First-principles data

When the reaction Ge-Se + HF → Ge-F + H-Se of one molecule with one Ge-Se bond in amorphous-phase GeSe (with the unreacted molecule near a typical 2.4 Å bond between the Ge to be attacked (4 Se neighbors) and the leaving Se (2 Ge neighbors, bond angle 98°)) is calculated with r2SCAN+rVV10 (remark: a learned potential made the glass), the Bader charge on the attacked Ge atom is 0.94 e, the Bader charge of the leaving selenium is -0.57 e, the partial charge (Bader) on the molecule's F is -0.80 e and the transferred-H Bader charge is 0.70 e.